Calculated properties

| Compound | Symmetry | Theory | Remark | Result |
|---|---|---|---|---|
| sodium americium iridium hydride (NaAmIrH6) | F-43m, #216 | HSE06 hybrid DFT | - | calculated smallest direct band-gap energy Eg,dir 1.22 eV |
| Cd4AsTe2I | I-42m, #121 | HSE06 hybrid DFT | - | calculated smallest direct band-gap energy Eg,dir 1.51 eV; calculated electronic band gap Eg with SOC included 1.27 eV; calculated minimum direct band gap with spin-orbit coupling 1.27 eV |
| lithium vanadium fluoride (LiVF6) | C2/m, #12 | HSE06 hybrid DFT | - | calculated smallest direct band-gap energy Eg,dir 4.89 eV; calculated electronic band gap Eg with SOC included 4.88 eV |
| Ga2RbCsAs2O7 | Imm2, #44 | HSE06 hybrid DFT | - | calculated smallest direct band-gap energy Eg,dir 4.91 eV; calculated electronic band gap Eg with SOC included 4.81 eV |
| Ca3BN2I3 | R32, #155 | r²SCAN+rVV10 | - | calculated smallest direct band-gap energy Eg,dir 4.12 eV; calculated electronic band gap Eg with SOC included 4.03 eV |
| magnesium zinc sulfide (MgZnS2) | Cm, #8 | HSE06 hybrid DFT | - | calculated smallest direct band-gap energy Eg,dir 3.84 eV; calculated electronic band gap Eg with SOC included 3.82 eV |
| Nd2Si2O7 (neodymium disilicate) | P21/c, #14 | HSE06 hybrid DFT | 4f levels left out | calculated smallest direct band-gap energy Eg,dir 6.37 eV |
| C12H18N2S4 | P21/c | HSE06 hybrid DFT | - | calculated smallest direct band-gap energy Eg,dir 4.93 eV; calculated electronic band gap Eg with SOC included 4.88 eV |
| magnesium ruthenium fluoride (MgRuF6) | P-31c, #163 | HSE06 hybrid DFT | - | calculated smallest direct band-gap energy Eg,dir 2.48 eV |
| RhSbS | Pmn21, #31 | r2SCAN meta-GGA | - | calculated smallest direct band-gap energy Eg,dir 1.02 eV; calculated electronic band gap Eg with SOC included 0.06 eV |
| C17H12ClNO5 | P-1, #2 | HSE06 hybrid DFT | - | calculated smallest direct band-gap energy Eg,dir 3.74 eV; calculated electronic band gap Eg with SOC included 3.68 eV |
| SnGeSe2 | R3m | r²SCAN+rVV10 | - | calculated smallest direct band-gap energy Eg,dir 1.25 eV; calculated electronic band gap Eg with SOC included 0.00 eV |